Calculated properties

the gas-phase reaction Al(N(CH3)2)2Cp → Al(N(CH3)2)(CH3N)Cp + CH3 by r2SCAN-D4//PBE0-D3(BJ) (remark: not checked against measurements) -> molar enthalpy of reaction at 298 K 308.9 kJ/mol
amorphous Al2O3 with 7.2 OH per nm², reaction Zr(NMe2)4 → Zr(NMe2)3* + NMe2* (Zr(NMe2)4 = tetrakis(dimethylamido)zirconium), 1.11 nm² cell, gas at 10 Pa by transition-state theory on rev-vdW-DF2//r2SCAN+rVV10 (remark: this method missed its lab check on sticking probabilities; crowded by its periodic images; includes a surface proton's move; one patch of a glass that a learned potential made; other bonds change too; the product can fall back, so it assumes a further step that takes 1 s; the saddle may be that of another motion; the slab has a lower form; with estimated vibrations) -> log₁₀ of the net reaction rate per surface site (s⁻¹) at 150 °C, side reactions ignored -9.1, log₁₀ of the net reaction rate per surface site (s⁻¹) at 250 °C, side reactions ignored -11.2, log₁₀ of the net reaction rate per surface site (s⁻¹) at 350 °C, side reactions ignored -12.8, log₁₀ of the net reaction rate per surface site (s⁻¹) at 450 °C, side reactions ignored -13.9
gaseous As(tBu)Cl2, name: (tert-butyl)dichloroarsine by ωB97M-V//ωB97X-D3(BJ) -> energy of the relaxed cation relative to the cation at the neutral geometry -0.49 eV
Si, defect pair of substitutional nitrogen and substitutional aluminum, charge 0, C3v symmetry, atom: the defect's Al, with 1 N and 3 Si as neighbours by r2SCAN -> largest wavenumber from the one-atom partial Hessian (rest of the lattice frozen) 326 1/cm, middle principal Einstein frequency of the atom with the rest of the lattice held fixed 324 1/cm, single-atom vibrational frequency in the softest direction with all other atoms frozen 285 1/cm
gas-phase dissociative ionization e⁻ + InCl2(OEt) → InCl2⁺ + OEt + 2 e⁻ by ωB97M-V//ωB97X-D3(BJ) (remark: not checked against measurements; a structure keeps a stray imaginary mode) -> minimum energy thermochemically required for the reaction at 0 K 10.95 eV
the reaction cyclo[CH(SiI2)CHCHCHCH]* → (Cp)* + SiI2* on Ni-terminated δ-Ni2Si(100) (axes b < a < c) by harmonic transition-state theory on optB88-vdW//rev-vdW-DF2 (remark: the same calculation in rev-vdW-DF2 missed its lab check on barriers) -> log10 of the forward rate constant in s⁻¹ at 200 °C 2.1, log10 of the forward rate constant in s⁻¹ at 300 °C 4.3, log10 of the forward rate constant in s⁻¹ at 400 °C 5.8
amorphous SiO2 with 4.1 OH/nm², reaction MoF6 → MoF5* + F* at a full inhibitor layer of acetic acid (bound by AcOH + OH* → C2H3O2* + H2O; 3.4 per nm²), 1.45 nm² cell, gas at 10 Pa by transition-state theory on HSE06-D3(BJ)//r2SCAN+rVV10 (remark: not checked against measurements; an unconfirmed saddle; one patch of a glass that a learned potential made; the product can fall back, so it assumes a further step that takes 1 s; the slab has a lower form; with estimated vibrations) -> log₁₀ of the net reaction rate per surface site (s⁻¹) at 250 °C, side reactions ignored -14.0, log₁₀ of the net reaction rate per surface site (s⁻¹) at 400 °C, side reactions ignored -14.0, log₁₀ of the net reaction rate per surface site (s⁻¹) at 550 °C, side reactions ignored -14.1
amorphous InGaZnO_x (In/Ga/Zn molar ratio 5/1/3), O atom (bonded to 2 In and 2 Zn; 3.13 Å from the defect) at interstitial H (charge -1; as a hydroxyl; nearest metals Zn at 2.4 Å, In at 2.6 Å, In at 2.7 Å, In at 2.7 Å and In at 2.8 Å) by r2SCAN (remark: such values missed their lab check; a learned potential made the glass; it may ionize in a larger cell; metals trap two of the electrons, and in HSE06 such forms are almost never as stable as charge +1) -> C_Q (e²qQ/h) of ¹⁷O -2.59 MHz, EFG asymmetry parameter η 0.27